DFT results

Within DFT (LDA), Ca3AlAsO3 in P6_3/mmc is found to have a computed electronic band gap of 0.9 eV.

Within DD-RSH-CAM, PbCd2STe2 in P3m1 is found to have a computed electronic band gap of 1.5 eV.

Zn2SeTe in P3m1 (at 1 GPa) was studied in DFT-PBEsol, where its computed electronic band gap equals 0.5 eV. Experimentally, ZnSe0.5Te0.5 (alloy, F-43m) at ambient pressure has a band gap of 2.3 eV.

Within r²SCAN+SOC, Ta8Al in I4/mmm (-0.5% biaxial strain parallel to (001)) is found to have a computed electronic band gap of 0.0 eV.

Nb2MoCN2 in Amm2 was studied in WC, where its computed electronic band gap equals 0.0 eV.

CuRh2Al in Fm-3m was studied in OFR2, where its computed electronic band gap equals 0.0 eV.

Nb3Ru in Fm-3m was studied in AM05, where its computed electronic band gap equals 0.0 eV.

CsTlIn2I4 in P2/m (uniaxially strained by +1% along [010], zero transverse strain) was studied in DFT-HSE06, where its computed electronic band gap equals 2.7 eV.

Within vdW-DF-C09, Cu3Zn in I4/mmm is found to have a computed electronic band gap of 0.0 eV.

HfRuI2Br4 in C2/m was studied in DFT (LDA) (remark: doubtful), where its computed electronic band gap equals 1.0 eV.

Within OFR2, W2IrPt in I4/mmm is found to have a computed electronic band gap of 0.0 eV.

Within SG4, MgRuGa in Pmmm (+0.8% biaxial strain parallel to (100)) is found to have a computed electronic band gap of 0.0 eV.